{"formula": "the reaction MoI* → Mo* + I* on Mo(110) precovered with 8.0 O per nm²", "case": "1.12 nm² cell", "xc": "optB88-vdW//rev-vdW-DF2", "remark": "the same calculation in rev-vdW-DF2 missed its lab check on clean surfaces' barriers; the barrier may be too high, as the path starts above the reactants' lowest state; the layer rearranges into a higher form than its reference, and a lower one may exist", "ETS(covered) − ETS(clean), both relative to the gas phase [eV]": 1.83}
{"formula": "reaction Ru(tmm)(CO)3* → Ru(tmm)(CO)2* + CO* on Ru(0001) precovered with 10.1 O per nm²", "case": "1.59 nm² cell, tmm: trimethylenemethane", "xc": "rev-vdW-DF2", "remark": "this method missed its lab check on clean surfaces' barriers; the clean surface's value is doubtful", "ETS(covered) − ETS(clean), both relative to the gas phase [eV]": 1.94}
{"formula": "reaction Rh(acac)(cod)* → Rh(acac)* + cod* on Rh(111) precovered with 10.2 Si per nm²", "case": "1.57 nm² cell, acac: acetylacetonate, cod: 1,5-cyclooctadiene", "xc": "optB88-vdW//rev-vdW-DF2", "remark": "the same calculation in rev-vdW-DF2 missed its lab check on clean surfaces' barriers; the barrier may be far too high, as the path may not begin at the reactant's lowest pose; the surface itself rearranges; the clean surface's value is doubtful; only an estimate, as no saddle converged; it binds differently on the clean surface", "ETS(covered) − ETS(clean), both relative to the gas phase [eV]": -1.09}